{"compound": "O vacancy in a stack of monoclinic HfO2(001) sandwiched between TiN(111) electrodes", "system": "4.5 Å from the electrode's outer plane at interface 1, in the monoclinic HfO2, at a site bonded to 3 Hf, 6.3×10¹³ per cm²", "method": "LAK", "remark": "one site in one model", "number of electrons the electrode gains from the defect, from Bader analysis": 0.03}
{"compound": "O interstitial in an amorphous HfO2 stack between TaN(001) electrodes with 4.8 nm⁻² excess O", "system": "1.9 Å from the electrode's outer plane at interface 2, 8.0×10¹³ per cm²", "method": "r2SCAN", "remark": "one site in one model", "number of electrons the electrode gains from the defect, from Bader analysis": -1.12, "minimum bond length at the O atom (O–Ta bond) [angstrom]": 2.02, "Q_Bader(O) [e]": -1.27}
{"compound": "N on O's site in a stack of amorphous ZrO2 between TiN(001) electrodes with 5.2 more O per nm²", "system": "2.0 Å from the electrode's outer plane at interface 1, at a site bonded to 1 Ti + 2 Zr, 8.6×10¹³ per cm²", "method": "HSE06", "remark": "one site in one model", "number of electrons the electrode gains from the defect, from Bader analysis": -0.22, "Q_Bader(N) [e]": -1.49}
{"compound": "C_O substitution in the W(110)/amorphous SiO2/W(110) sandwich containing 1.8 extra O per nm²", "system": "1.2 Å from the electrode's outer plane at interface 1, at a site bonded to 1 Si + 2 W, 8.8×10¹³ per cm²", "method": "HSE06", "remark": "one site in one model", "number of electrons the electrode gains from the defect, from Bader analysis": -0.48, "Q_Bader(C) [e]": -1.89}
{"compound": "Cl_O substitution in the W(110)/amorphous HfO2/W(110) sandwich containing 6.2 extra O per nm²", "system": "1.6 Å from the electrode's outer plane at interface 1, at a site bonded to 1 Hf + 2 W, 8.8×10¹³ per cm²", "method": "r2SCAN", "remark": "one site in one model", "number of electrons the electrode gains from the defect, from Bader analysis": 0.60, "minimum bond length at the Cl atom (Cl–W bond) [angstrom]": 2.36, "Q_Bader(Cl) [e]": -0.71}
{"compound": "Si on Zr's site in a stack of orthorhombic Hf0.5Zr0.5O2 between W(001) electrodes with 6.0 more O per nm²", "system": "3.5 Å from the electrode's outer plane at interface 1, in the orthorhombic Hf0.5Zr0.5O2, at a site bonded to 7 O, 7.5×10¹³ per cm²", "method": "PBEsol", "remark": "one site in one model; the defect moves or rebonds away from this site", "number of electrons the electrode gains from the defect, from Bader analysis": -0.05, "Q_Bader(Si) [e]": 3.20}
{"compound": "interstitial N in a stack of amorphous SiO2 between TiN(001) electrodes with 1.7 extra O per nm²", "system": "2.0 Å from the electrode's outer plane at interface 1, 8.6×10¹³ per cm²", "method": "LAK", "remark": "one site in one model", "number of electrons the electrode gains from the defect, from Bader analysis": -1.60, "Q_Bader(N) [e]": -1.70}
{"compound": "substitutional Ti_Si in the a-SiO2-based stack between Ru(0001) electrodes, O excess 1.1 nm⁻²", "system": "2.6 Å from the electrode's outer plane at interface 1, at a site bonded to 4 O, 10.5×10¹³ per cm²", "method": "PBEsol", "remark": "one site in one model", "number of electrons the electrode gains from the defect, from Bader analysis": 0.00, "Q_Bader(Ti) [e]": 2.13}
{"compound": "F interstitial in a Ti3AlC(001)/monoclinic HfO2(001)/Ti3AlC(001) stack", "system": "2.0 Å from the electrode's outer plane at interface 1, 7.5×10¹³ per cm²", "method": "HSE06", "remark": "one site in one model; includes a false magnetism of the electrode", "number of electrons the electrode gains from the defect, from Bader analysis": -0.50, "Q_Bader(F) [e]": -0.93}
{"compound": "interstitial H in a stack of amorphous Al2O3 between W(110) electrodes with 6.2 more O per nm²", "system": "1.2 Å from the electrode's outer plane at interface 1, 8.8×10¹³ per cm²", "method": "LAK", "remark": "one site in one model; unstable Bader basins", "number of electrons the electrode gains from the defect, from Bader analysis": -0.47, "Q_Bader(H) [e]": -0.50}
{"compound": "La on Hf's site in a stack of amorphous HfO2 and amorphous SiO2 between TiN(001) electrodes with 1.7 more O per nm²", "system": "2.9 Å from the electrode's outer plane at interface 1 (with the amorphous HfO2), at a site bonded to 1 N + 6 O, 8.6×10¹³ per cm²", "method": "LAK", "remark": "one site in one model", "number of electrons the electrode gains from the defect, from Bader analysis": -0.51, "Q_Bader(La) [e]": 2.11}
{"compound": "interstitial N in a stack of monoclinic HfO2(010) between Mo(110) electrodes with 5.6 more O per nm²", "system": "1.2 Å from the electrode's outer plane at interface 1, 9.4×10¹³ per cm²", "method": "r2SCAN", "remark": "one site in one model; includes another atom's leaving its site", "number of electrons the electrode gains from the defect, from Bader analysis": -1.30, "minimum bond length at the N atom (N–Mo bond) [angstrom]": 2.03, "Q_Bader(N) [e]": -1.48}